Crystal; Symmetry; Functional; Result
Cs3Ba2PaS6; C2/m, monoclinic; r2SCAN+rVV10; "b-axis electron effective mass 35 m₀; electron effective mass me* at 6° from a 42 m₀"
C5H9NO5Rh; P-1, triclinic; r2SCAN+rVV10; "electron effective mass m* along a direction tilted 13° from the reciprocal axis a* 8.1 m₀; electron effective mass me* (6° off the b-axis) 31 m₀"
C17H14BrNO4; P-1, triclinic; r2SCAN+rVV10; "electron effective mass along an axis tilted 20 degrees from [11−1] 6.8 m₀; electron effective mass along an axis tilted 17 degrees from [111] 19 m₀; electron effective mass along an axis tilted 12 degrees from [1−1−1] 32 m₀"
Cm2O2Se; P-3m1, trigonal; r²SCAN; "electron effective mass in the ab plane 0.82 m₀; electron effective mass along the c axis 0.64 m₀"
TiV3O8; Cc; r2SCAN+U; "b-axis electron effective mass 2.1 m₀; electron effective mass at 3° from the c axis 3.5 m₀"
BaMo2O4(PO4)2; P21/c, monoclinic; r²SCAN; "electron effective mass me* at 31° from a 3.1 m₀; effective electron mass at 31° to the ab-plane normal 13 m₀; b-axis electron effective mass 28 m₀"
Rb2Pt(SeO3)2; C2/m, monoclinic; r2SCAN+rVV10; "b-axis electron effective mass 1.4 m₀; electron effective mass at 17° from the c axis 1.6 m₀; electron effective mass m* along a direction tilted 17° from the reciprocal axis a* 5.4 m₀"
terbium oxyselenide; P-3m1, trigonal; r²SCAN; "electron effective mass in the ab plane 0.57 m₀; electron effective mass along the c axis 0.79 m₀"
CoGeAsO6; C2/c, monoclinic; r2SCAN+U; "electron effective mass m* along a direction tilted 2° from the reciprocal axis a* 4.1 m₀; b-axis electron effective mass 5.8 m₀; electron effective mass at 2° from the c axis 34 m₀"
Cu2InGaTe4; I-4, tetragonal; r2SCAN+rVV10; "electron effective mass in the ab plane 0.076 m₀; electron effective mass along the c axis 0.089 m₀"
CuMg2InS4; I-42m, tetragonal; r²SCAN; "electron effective mass in the ab plane 0.23 m₀; electron effective mass along the c axis 0.28 m₀"
BPBr6; Pnma, orthorhombic; r2SCAN+rVV10; "b-axis electron effective mass 1.1 m₀; electron effective mass along the c axis 3.9 m₀; me* along a 6.1 m₀"
Ca2Ti6O11N2; Cm, monoclinic; r²SCAN; "b-axis electron effective mass 0.98 m₀; electron effective mass me* at 2° from a 10 m₀; effective electron mass at 2° to the ab-plane normal 16 m₀"
Cs2RhBr4F2; I4/mmm; r2SCAN+rVV10; "electron effective mass in the ab plane 8.7 m₀; electron effective mass along the c axis 5.7 m₀"
Mn2VF8; I-42m, tetragonal; r2SCAN+U; electron effective mass in the ab plane 3.0 m₀
BiMgS2Br; C2/m, monoclinic; r²SCAN; "b-axis electron effective mass 0.21 m₀; electron effective mass along the c axis 0.65 m₀; me* along a 3.3 m₀"
9R-BaMnO3; R-3m; r2SCAN+U; "electron effective mass in the ab plane 6.0 m₀; electron effective mass along the c axis 45 m₀"
RaPoI; Immm, orthorhombic; r2SCAN+rVV10; "b-axis electron effective mass 0.089 m₀; me* along a 9.0 m₀"
Rb2ZnGeSe4; I-42m; r2SCAN+rVV10; "electron effective mass in the ab plane 0.51 m₀; electron effective mass along the c axis 0.72 m₀"
NaLa2RuO6; P21/c, monoclinic; r²SCAN; "b-axis electron effective mass 2.1 m₀; electron effective mass me* at 13° from a 6.6 m₀; effective electron mass at 13° to the ab-plane normal 17 m₀"
Ca2RhH5; I4mm; r²SCAN; "electron effective mass in the ab plane 0.92 m₀; electron effective mass along the c axis 0.49 m₀"
TlAgPuTe3; Cmcm, orthorhombic; r2SCAN+rVV10; "electron effective mass along the c axis 2.1 m₀; me* along a 3.4 m₀; b-axis electron effective mass 9.0 m₀"
LiSr3RuO6; R-3c, rhombohedral; r²SCAN; "electron effective mass in the ab plane 6.0 m₀; electron effective mass along the c axis 6.8 m₀"
CuMgPtO4; Imma, orthorhombic; r²SCAN; "me* along a 8.9 m₀; electron effective mass along the c axis 17 m₀; b-axis electron effective mass 20 m₀"
RuW2Se4; P-1; r²SCAN; "electron effective mass at 12° from the c axis 0.74 m₀; electron effective mass me* at 13° from a 0.89 m₀; electron effective mass at 15° from the normal to the ac plane 3.9 m₀"
RbAgNiCl6; P312, trigonal; r2SCAN+U+rVV10; electron effective mass in the ab plane 8.8 m₀
CaAg2SiSe4; I222, orthorhombic; r2SCAN+rVV10; "me* along a 0.15 m₀; electron effective mass along the c axis 0.24 m₀; b-axis electron effective mass 0.43 m₀"
K3TeS2; P-62m, hexagonal; r2SCAN+rVV10; electron effective mass along the c axis 0.058 m₀
Ba2SrF8; C2/m, monoclinic; r²SCAN; "me* along a 4.3 m₀; b-axis electron effective mass 20 m₀"
cesium borohydride; P42/nmc, tetragonal; r²SCAN; "electron effective mass in the ab plane 0.64 m₀; electron effective mass along the c axis 0.70 m₀"
NaCeTeSe; R3m, rhombohedral; r2SCAN+rVV10; electron effective mass in the ab plane 13 m₀
Na2ZnB6O11; C2/c; r²SCAN; "electron effective mass me* at 16° from a 0.61 m₀; me* perpendicular to that axis 0.64 m₀"